DFT results

When the reaction [C2H3O2]* + MoO2Cl2 → Cl* + [C2H3O2]MoO2Cl at a full inhibitor layer of acetic acid (bound by AcOH + NH2* → C2H3O2* + NH3; 4.3 per nm²) on amorphous Si3N4, surface groups: 4.3 NH2/nm² + 4.3 NH/nm² (in-plane cell area 1.16 nm², pressure of the gas 10 Pa) is calculated with transition-state theory on HSE06-D3(BJ)//r2SCAN+rVV10 (remark: not checked against measurements; from a constrained structure, not a true saddle; its edge-sharing tetrahedra may be unusually reactive; one patch of a glass that a learned potential made; the slab has a lower form; with estimated vibrations), the log10(k/s⁻¹) from the adsorbed state at 400 °C is -2.8.

When a full inhibitor layer of 1,3-diisopropylimidazol-2-ylidene (bound by IiPr → C9H15N2* + ½ H2) on Mo (110), bare (surface cell area 1.54 nm², 2.0 molecules nm⁻²) is calculated with r2SCAN+rVV10, the mean interatomic distance of the C-Mo bonds to the surface is 2.40 Å, the mean interatomic distance of the N-Mo bonds to the surface is 2.11 Å, the mean net Bader charge of the largest adsorbed fragment per molecule is -1.79 e and the change in cell dipole moment relative to the uninhibited surface, positive with the positive end outward is 1.76 e Å.

We ran ωB97M-V without VV10//ωB97X-D3(BJ) on gaseous MnCp (name: (cyclopentadienyl)manganese) and found that its dipole moment μ is 0.23 D.

When an isolated pair of neutral Mo and Cd atoms (lowest electronic state found, spin-unrestricted) is calculated with scalar-relativistic r2SCAN, the S² expectation value at an internuclear distance of 2.4 Å is 12.02, the S² expectation value at an internuclear distance of 2.6 Å is 12.02 and the S² expectation value at an internuclear distance of 2.8 Å is 12.02.

When gaseous V(CF3)Cl2 (name: dichloro(trifluoromethyl)vanadium) is calculated with ωB97M-V//ωB97X-D3(BJ) (remark: not checked against measurements), the adiabatic ionisation potential (AIP) for forming the rearranged cation is 8.11 eV.

When beta-Ga2O3 is calculated with HSE06 (as a correction to r2SCAN forces), the unit-cell parameter a is 12.285 Å, the unit cell dimension b is 3.042 Å, the cell length c is 5.807 Å and the cell angle beta is 103.736 deg. Experiment gives Ga2O3 (C2/m) a = 4.982, c = 13.433 Å (298 K, on the paper's own axes).

We ran r2SCAN+rVV10 on the reaction Si-O + H2O → Si-OH + H-O of one molecule with one Si-O bond in organosilicate glass (SiCOH) with one methyl group to three Si (modelled as Si30C10O55H30) (at one 1.63 Å bond picked for a low product, with the attacked Si bonded to 3 O and 1 C, and the leaving O to 2 Si at an angle of 151° to the bond, at the transition state) (remark: the glass is a bond-switching model) and found that its imaginary frequency ωi of the unstable mode in an otherwise rigid glass is 773 cm-1, its Si···O separation of the attacked centre and the leaving atom is 2.00 Å, its distance of the molecule's oxygen atom from the attacked silicon atom is 1.80 Å, its O–H distance (O from the molecule, H the transferred atom) is 1.21 Å and its distance between the leaving O and the transferred H is 1.20 Å.

When the band of the Si-H stretch of SiH bonded to three Si (3 modes per cell) at the reacting site before the step SiHCl3(g) → SiCl3* + H* (at two bonded surface atoms (bare Si and bare Si)) on Si(110) slab with H atoms on the remaining surface sites (slab model with a cell area of 1.3 nm²) is calculated with PBEsol (remark: not checked against measurements; rough, from few k-points), the integrated IR absorption intensity per cell, summed over both in-plane polarisations is 210 km/mol.

We ran scalar-relativistic r2SCAN on the isolated neutral He–Pb diatomic system (lowest-lying state found, measured from the free-atom dissociation limit) (remark: not checked against measurements) and found that its V(r = 0.35 Å) is 764.3 eV, its V(r = 0.4 Å) is 542.1 eV, its V(r = 0.45 Å) is 393.1 eV and its V(r = 0.5 Å) is 291.3 eV.

When wurtzite GaN co-doped with Li (2.08% of cation sites) and Hf (4.17% of cation sites) (σ = 0, single SQS configuration, Ga45Hf2LiN48) is calculated with HSE06 (remark: this method missed its lab check), the calculated band gap Eg (counting any defect levels) is 2.8 eV.

When the isolated neutral Rb–Hf diatomic system (most stable electronic state found within the spin-unrestricted approach) is calculated with scalar-relativistic CCSD(T) (remark: unlike r2SCAN's), the net unpaired electron count at an internuclear distance of 0.5 Å is 1.

We ran transition-state theory on r2SCAN+rVV10 on the reaction H* + H* → H2(g) (recombinative desorption) at two bonded surface atoms (Ga-H and N-H) on otherwise uncovered (10-10) surface of Al0.5Ga0.5N (1.27 nm² simulation cell) (remark: this method missed its lab check on barriers; one random arrangement of the alloy) and found that its log10 of the rate constant in s⁻¹ at 700 °C is 1.3, its log10 of the rate constant in s⁻¹ at 900 °C is 3.4 and its log10 of the rate constant in s⁻¹ at 1100 °C is 4.9.

We ran harmonic transition-state theory on r2SCAN+rVV10//rev-vdW-DF2 on the reaction Co(CH2CHCH)(CO)3* → Co(CO)3* + CH2CHCH* on Co(0001) (remark: the same calculation in rev-vdW-DF2 missed its lab check on barriers; its magnetic state may differ from rev-vdW-DF2's; the saddle is mainly another motion than the bond's breaking) and found that its log10 of the forward rate coefficient in s⁻¹ at 200 °C is 10.2, its log10 of the forward rate coefficient in s⁻¹ at 300 °C is 10.7 and its log10 of the forward rate coefficient in s⁻¹ at 400 °C is 11.1.

We ran r2SCAN on Bi at the Σ9 (221)[1-10] symmetric tilt grain boundary in fcc Al (one solute atom per 0.96 nm²) (remark: only its sign was checked against measurements) and found that its Rice-Wang change in work of separation per solute atom, solute at its most stable site on either fracture surface (negative if embrittling) is -1.86 eV and its ΔW_sep (solute at its lowest-energy fracture-surface site) is -0.31 J/m².

When Ca on Al's site in alpha-Al2O3 (R-3c) (net spin 1 μB at charge 0 and 0 μB at charge -1) is calculated with r2SCAN (remark: from an extrapolated curve; such barriers missed their lab check, and real ones can be far lower), the ΔEb for hole capture, q = -1 (classical, from potential energy curves along the configuration coordinate) is 0.01 eV and the Marcus barrier height for hole trapping at the defect with charge -1 is 0.03 eV.

When the clean (110) surface of tantalum with adsorbed N,N-dimethyltrimethylsilylamine (coverage 0.81 × 10¹⁴ cm⁻², molecular state) is calculated with r2SCAN+rVV10, the surface distortion energy is 0.39 eV, the adsorbate contribution to the deformation energy is 0.36 eV, the interaction energy of adsorbate and substrate frozen in their adsorbed geometries is -1.97 eV and the E_ads,nl (nonlocal dispersion part of the adsorption energy) is -0.65 eV.

We ran PBEsol ΔSCF on r2SCAN+rVV10 geometries on an F atom (bonded to B) of intact adsorbed BF3 on hydroxylated monoclinic HfO2 (-111) facet with 2.3 terminal OH and 2.3 μ-OH groups per nm² (0.76 nm⁻² coverage) (remark: not checked against measurements) and found that its F 1s binding energy minus that of F bonded to B in gaseous BF3 is -3.36 eV.

We ran transition-state theory on r2SCAN+rVV10 on the reaction Ru(tmm)(CO)3 → Ru(tmm)(CO)2* + CO* (Ru(tmm)(CO)3 = tricarbonyl(trimethylenemethane)ruthenium) at a full inhibitor layer of ethanethiol (bound by EtSH → C2H5S* + ½ H2; 6.3 per nm²), less one molecule per cell, on Ru (0001), bare (in-plane cell area 1.57 nm², pressure of the gas 10 Pa) (remark: not checked against measurements; from a constrained structure, not a true saddle; the inhibitors move aside, over an unknown barrier; the top may be a constrained point on the way into the layer; with estimated vibrations) and found that its activation energy of the reaction from the adsorbed state, from the local Arrhenius slope at 250 °C is 1.72 eV, its log10 of the prefactor of the reaction from the adsorbed state in s⁻¹ at 250 °C is 12.8, its log10(k/s⁻¹) from the adsorbed state at 250 °C is -3.7 and its lg(rf / s⁻¹) per site, reverse reaction excluded, T = 250 °C is -13.2.

We ran HSE06 on r2SCAN geometries on an O atom (bonded to 3 In and 1 Zn; 2.86 Å from the defect) at an O vacancy (charge +2; the missing O was bonded to 3 In and 1 Zn; nearest metals Zn at 2.1 Å, In at 2.5 Å, In at 2.8 Å, In at 2.9 Å and Zn at 3.2 Å) in amorphous oxide with a metal composition of In:Ga:Zn = 5:1:3 (remark: such values missed their lab check; a learned potential made the glass; includes a lasting rearrangement of the glass) and found that its ¹⁷O QCC (C_Q) is 1.25 MHz.

When the model's 21 Al atoms bonded to five O in the amorphous Al2O3 in a stack of amorphous Al2O3 layer on the SnO(001) substrate is calculated with PBEsol on HSE06+D3(BJ) geometries (remark: atoms' shifts narrowly missed their lab check; one small model of the interface; the frozen core made Al's shifts 12% off in test molecules), the avg. initial-state Al 2p CLS vs. mean BE in the a-Al2O3 interior is 0.11 eV, the lowest initial-state Al 2p BE shift with respect to the average line position inside the a-Al2O3 is -0.73 eV and the maximum initial-state Al 2p core-level shift relative to the mean line inside the amorphous Al2O3 is 0.93 eV.

When interstitial hydrogen at the basal 90° Shockley partial with an carbon core in SiC (P6_3mc) (4H polytype, Burgers vector 1/3⟨1-100⟩, line along ⟨11-20⟩, glide plane (0001), core structure: glide set, with the double-period reconstruction, one defect per 12.3 Å of line) is calculated with HSE06 on r2SCAN geometries (remark: the same calculation in r2SCAN missed its lab check in Si), the dislocation binding energy with the Fermi level at the middle of the band gap, positive if attractive, defect charge +1 in the bulk and 0 at the dislocation core is 1.77 eV, the binding energy to the dislocation in charge state +1 (positive = attractive) is 1.31 eV and the binding energy to the dislocation in charge state -1 (positive = attractive) is 1.69 eV.

When the gas-phase reaction IrI3 → IrI2 + I is calculated with a collision-limit estimate on r2SCAN-D4//PBE0-D3(BJ) (remark: not checked against measurements; a ground state's spin is unsure; spin-orbit coupling is treated only roughly), the upper-bound log10 k(p→∞) at 200 °C, with k in s⁻¹ is -4.8, the upper-bound log10 k(p→∞) at 300 °C, with k in s⁻¹ is -1.3 and the upper-bound log10 k(p→∞) at 400 °C, with k in s⁻¹ is 1.1.

We ran DD-PBE0 on r2SCAN geometries on aluminum interstitial in amorphous Al3O3N (cell average, taking the minimum-energy configuration from each cell) (remark: not checked against measurements; a learned potential made the glass; a charge between them is left out, as it didn't stay on the guest) and found that its (+1/+3) charge transition level above the VBM is 3.82 eV.

We ran r2SCAN on Cl impurity at the Σ7 (321)[-111] symmetric tilt grain boundary of face-centered cubic Rh (solute replacing Rh at 0.5 Å from the GB plane, coverage of 1 atom per 0.81 nm²) (remark: this method missed its lab check) and found that its segregation energy ΔE_seg from a bulk Rh substitutional site (negative if bound) is -1.33 eV.

We ran rev-vdW-DF2 on the reaction Ta(CH3)Cl4* → TaCl4* + CH3* on Al-terminated Al3Ta(110) (remark: this method puts whole depositions too far uphill; the program warned about an electronic state) and found that its ΔE of reaction with adsorbates at infinite separation is -0.81 eV.

We ran HSE06 on r2SCAN geometries on He interstitial at the (111) ISF in AlAs (F-43m) (q = 0) (remark: not checked against measurements) and found that its segregation energy for the most stable site in the planar fault, with negative values meaning binding is -0.174 eV.

When the gas-phase insertion reaction of SiF2 with RhCl(CO)2 giving Rh(SiClF2)(CO)2 is calculated with transition-state theory with Eckart tunneling on PBE0-D3(BJ)//ωB97X-D3(BJ) (remark: the same calculation in ωB97M-V missed its lab check on rates; in ωB97M-V at 300 °C it's limited by collisions, so only an upper bound; overstated, as the saddle lies below the reactants; may be far slower at low pressure), the log10 k_HPL at 100 °C (k in cm³/molecule/s) is -9.5, the log10 k_HPL at 200 °C (k in cm³/molecule/s) is -9.5, the log10 k_HPL at 300 °C (k in cm³/molecule/s) is -9.4 and the log10 k_HPL at 400 °C (k in cm³/molecule/s) is -9.4.

When the reaction between HF and Ga(OH)2(OGaF(OH)(H2O))(H2O) in water yielding GaF2(OH)(H2O) and Ga(OH)3(H2O) (undissociated species, c = 1 mol/L, pure H2O as implicit solvent only) is calculated with r2SCAN-D4/SMD//B3LYP-D4 (remark: checked against only a few measurements; the continuum hydrates HF too weakly), the ΔG at 25 °C is 3.1 kJ/mol.

We ran transition-state theory on optB88-vdW//r2SCAN+rVV10 on the reaction ZrCl4 → ZrCl3* + Cl* on W (110), bare (in-plane cell area 1.13 nm², pressure of the gas 10 Pa) (remark: r2SCAN+rVV10 missed its lab check on sticking probabilities; no saddle was found; the adsorbed molecule has a nearly broken bond) and found that its lg(rf / s⁻¹) per site, reverse reaction excluded, T = 250 °C is 4.2.

We ran r2SCAN+rVV10//rev-vdW-DF2 on CH3OH adsorbed on Al/Ir-terminated IrAl(110) (remark: the same calculation in rev-vdW-DF2 missed its lab check) and found that its energy of adsorption (negative = exothermic) is -0.87 eV and its ΔE_form with CH4, H2O and H2 gases as the energy reference is 0.41 eV.

We ran r2SCAN on substitutional N at the O site in amorphous InGaZnO4 (charge -1, as a nitride ion, with N bonded to Ga at 1.83 Å, In at 2.04 Å, In at 2.04 Å) (remark: a learned potential made the glass; in a larger cell the conduction band may take its electrons) and found that its largest harmonic vibrational wavenumber with only the defect atoms free to move is 770 cm-1 and its atoms-in-molecules (AIM) charge on that nitrogen atom is -1.55 e.

We ran LC-ωPBE-D3(BJ)/SMD//B3LYP-D4 with no outer waters on the aqueous conversion of [HfF(OH)(H2O)5]²⁺ (distorted pentagonal bipyramidal, singlet) to [HfF(OH)(H2O)4]²⁺ (octahedral, singlet) (balanced by liquid water) (remark: not checked against measurements) and found that its standard Gibbs energy change at 25 °C is 7.4 kJ/mol.